Al₃In₃P₅Sb (Pm, monoclinic), Ru_In center (next to 4 P), 1 in every 6 substituted | r²SCAN (remark: doubtful: the moment doesn't fit the electron count, so bands are partly filled on this k-mesh) | calculated HOMO-LUMO gap 0.000 eV
Au₂Sn₃ (R3̄c, rhombohedral), (101̄1) surface, slab thickness = 5.9 Å | HSE | workfunction 4.34 eV
Mg2Zn3S4Se (Cm), (010) surface, 3.9 Å film | MACE-MPA-0 (machine-learned potential) | surface energy 0.35 J m-2
Co₃GeMn₂ (P3̄m1, trigonal), Sb_Ge center, 1 in every 6 substituted | GGA-PBEsol | average DOS within approximately ±0.4 eV of the Fermi level 0.502 states/eV per atom | spin polarization near E_F 74.66 % | total spin magnetic moment of the cell 55 μB | largest on-site spin moment 2.964 μB
Au₄Mg₂PdZn (P4/mmm, tetragonal), Hg_Au center, 1 in every 16 substituted | PET-OMAD-S (machine-learned potential) (remark: doubtful: it relaxed to a cell whose proportions differ from the given one's by over 8%) | substitution energy 0.45 eV
Ni₃RhTa₂ (Amm2, orthorhombic) | vdW-DF2 | formation enthalpy -0.35 eV atom⁻¹
F₆Na₂Te (P312, trigonal) | GGA-PBEsol (remark: doubtful) | CBM effective mass 1.61 m0
InLaSeTe₂Zn (Pm, monoclinic) | HSE | CBM effective mass 0.28 m0
GeMgYb (Pnma, orthorhombic) | OFR2 (remark: doubtful: it includes the strain energy of another functional's geometry) | formation enthalpy -0.69 eV atom⁻¹
AgAl₂Mn (P4/mmm, tetragonal), (110) surface, slab thickness = 3.9 Å | r²SCAN+SOC (remark: doubtful) | average DOS within approximately ±0.2 eV of the Fermi level 0.572 states/eV per atom
ScAu2Si (Cmcm) | HSE (remark: doubtful: it includes the strain energy of another functional's geometry) | formation enthalpy -0.61 eV atom⁻¹
O₄SiZn₂ phase II, C_Zn center, 1 in every 8 substituted | HSE | unit-cell parameter c 6.155 angstrom | average distance from the impurity site to the 4 nearest atoms 2.000 angstrom | change in cell volume per atom -0.026 %
C₆Ta₃Ti₂V (P1̄, triclinic), Hᵢ× center, supercell size: 24 atoms | HSE | average DOS within approximately ±0.4 eV of the Fermi level 0.249 states/eV per atom
AlNbNi₂ (P4/mmm, tetragonal), (110) surface, slab thickness = 17.6 Å | HSE (remark: doubtful: it includes the strain energy of another functional's geometry) | surface energy 2.10 J m-2
CuNi₄Ta (F4̄3m, cubic), Fe_Ni center, 1 in every 16 substituted | r²SCAN+rVV10 (remark: doubtful: it includes the strain energy of another functional's geometry) | substitution energy 0.57 eV
γ′-AlNi₃ (Pm3̄m, cubic), Au_Al center, 1 in every 8 substituted | GGA-PBEsol (remark: doubtful) | total spin magnetic moment of the cell 6.343 μB
HNa₂PZn (P2₁/m, monoclinic), (100) surface, slab thickness = 12.0 Å | LDA | calculated VBM–CBM gap 1.41 eV
Ge₃Pd₂ (Pnma, orthorhombic) | rVV10 | average DOS within approximately ±0.4 eV of the Fermi level 0.261 states/eV per atom
Cu₅IrNi₆ (Immm, orthorhombic) | r²SCAN (remark: doubtful) | formation enthalpy 0.07 eV atom⁻¹
trirutile O₆Ta₂Zn, Ni_Zn center, 1 in every 4 substituted | PBEsol+U | total spin magnetic moment of the cell 1.999 μB | largest on-site spin moment 1.770 μB
Cl₆CrRbV (P312, trigonal), (112̄0) surface, slab thickness = 6.2 Å | r²SCAN | surface energy 0.29 J m-2
K₃NbO₂Se₂ (Fmm2, orthorhombic) | rMS-RPBEl (remark: doubtful) | CBM effective mass 1.75 m0
CuRh₅Ti₄ (P4/mmm, tetragonal), V_Rh× center (site 1 of 3), relative to the pure elements, supercell of 40 atoms | GGA-PBEsol | energy of formation 2.14 eV
P₂Rh₂Sr (I4/mmm, tetragonal), S_P center, 1 in every 10 substituted | r²SCAN+SOC | average DOS within approximately ±0.4 eV of the Fermi level 0.442 states/eV per atom